* orthorhombic Ga1 N3 Sc2 (Immm), using the Sc₂InN₃ cell parameters: DFT-PBEsol mean distance to the nearest neighbour 2.248 Å, mean distance from the Ga site to its 6 nearest neighbours 2.251 Å
* 2H-SnS2 (P-3m1), -1.5% biaxial strain in the (0001) plane, other dimensions held: PBE+D3(BJ) mean distance to the nearest neighbour 2.566 Å, shortest distance from Sn to its first shell of neighbours 2.566 Å, longest distance from Sn to its first shell of neighbours 2.566 Å
* AlB2-type ScB2 (P6/mmm), +1.6% biaxial strain in the (10-10) plane, other dimensions held: DFT-PBEsol mean distance to the nearest neighbour 2.045 Å, shortest distance from B to its first shell of neighbours 1.804 Å, longest distance from B to its first shell of neighbours 1.827 Å
* pyrite-type RhSe2 (Pa-3): DFT-PBEsol (remark: doubtful) mean distance to the nearest neighbour 2.485 Å
* rhombohedral ordered Sc₀.₅In₀.₅N (R3̄m), [0001]–[11̄00] shear strain: +5.4%: DFT-PBEsol mean distance to the nearest neighbour 2.213 Å, shortest distance from In to its first shell of neighbours 2.240 Å, longest distance from In to its first shell of neighbours 2.358 Å
* cubic Pt3 Zn1 (Pm3̄m), using the Pt₃Sn cell parameters: DFT-PBEsol mean distance to the nearest neighbour 2.833 Å, mean distance from the Zn site to its 12 nearest neighbours 2.833 Å
* cubic Ga1 Li2 Rh1 (F4̄3m), using the Li₂AuGa cell parameters: DFT-PBEsol mean distance to the nearest neighbour 2.658 Å, mean distance from the Rh site to its 8 nearest neighbours 2.658 Å
* purple plague (AuAl₂), (110)-plane biaxial strain: +1.6%, cell clamped out of plane: DFT-PBEsol mean distance to the nearest neighbour 2.623 Å, shortest distance from Au to its first shell of neighbours 2.623 Å, longest distance from Au to its first shell of neighbours 2.631 Å
* rhombohedral lanthanum gallate (LaGaO₃) (R3̄c), using the LaAlO₃ cell parameters: DFT-PBEsol mean distance to the nearest neighbour 2.005 Å, mean distance from the Ga site to its 6 nearest neighbours 1.915 Å
* Li2SiN2 (I4/mmm), on the lattice of Li2CN2: DFT-PBEsol mean distance to the nearest neighbour 1.716 Å, mean distance from the Si site to its 2 nearest neighbours 1.577 Å
* trigonal yttrium oxide (Y₂O₃) (P3̄m1), using the La₂O₃ cell parameters: DFT-PBEsol mean distance to the nearest neighbour 2.395 Å, mean distance from the Y site to its 7 nearest neighbours 2.506 Å
* wurtzite zinc sulfide, (0001)-plane biaxial strain: +2.25%, cell clamped out of plane: DFT-PBEsol mean distance to the nearest neighbour 2.345 Å, shortest distance from Zn to its first shell of neighbours 2.345 Å, longest distance from Zn to its first shell of neighbours 2.355 Å
* tetragonal Ni1 Rh1 Ti2 (P4/mmm), using the RhNiAl₂ cell parameters: DFT-PBEsol mean distance to the nearest neighbour 2.510 Å, mean distance from the Ti site to its 14 nearest neighbours 2.699 Å
* trigonal Pb2 S1 Te2 Zn1 (P3̄m1), using the Pb₂SnSTe₂ cell parameters: DFT-PBEsol mean distance to the nearest neighbour 3.009 Å, mean distance from the Zn site to its 6 nearest neighbours 2.973 Å
* hexagonal zirconium monotelluride (ZrTe) (P6̄m2), ε = +2.4% along [0001], all other strain components zero: DFT-r2SCAN mean distance to the nearest neighbour 2.958 Å, shortest distance from Te to its first shell of neighbours 2.958 Å, longest distance from Te to its first shell of neighbours 2.958 Å
* trigonal ordered In₀.₅Ga₀.₅N (P3m1), (0001)-plane biaxial strain: +2.4%, cell clamped out of plane: DFT-PBEsol mean distance to the nearest neighbour 2.020 Å, shortest distance from N to its first shell of neighbours 1.945 Å, longest distance from N to its first shell of neighbours 2.191 Å